Compound	Space group	System	Functional	Result
LaMnZn2	P4/mmm	-1% uniaxial strain along [100]	LDA	density of states within about 0.2 eV of the Fermi level 0.757 states/eV per atom; spin polarisation near the Fermi level -14.46 %; largest spin moment on one atom 3.592 μB
hexagonal ordered Ta₀.₂Nb₀.₈N	P-6m2, hexagonal	-	MS2	density of states within about 0.2 eV of the Fermi level 0.074 states/eV per atom
monoclinic AuCo₂AlO₄	C2/m, monoclinic	-	r2SCAN	density of states within about 0.2 eV of the Fermi level 0.299 states/eV per atom
A15 Nb₃Au	-	-	vdW-DF-cx	density of states within about 0.2 eV of the Fermi level 1.403 states/eV per atom
trigonal Hf₂ZrSe₄Te₂	P3m1, trigonal	(0001) plane strained biaxially by -1%	r²SCAN+D3(BJ)	density of states within about 0.2 eV of the Fermi level 0.173 states/eV per atom; energy relative to the unstrained cell 1.832 meV/atom; mean in-plane stress, positive in tension -1.185 GPa
monoclinic HfZrCN	P2₁/m, monoclinic	shear strain of +3.38% between the [100] and [010] directions	LDA	density of states within about 0.2 eV of the Fermi level 0.260 states/eV per atom
hexagonal Mn₃Ir	P6₃/mmc, hexagonal	-	r2SCAN	density of states within about 0.2 eV of the Fermi level 1.072 states/eV per atom
cubic Au₂CuSn	F-43m, cubic	pressurized to 1.5 GPa	LDA	density of states within about 0.2 eV of the Fermi level 0.254 states/eV per atom; mean Fermi velocity 9.750 10⁵ m/s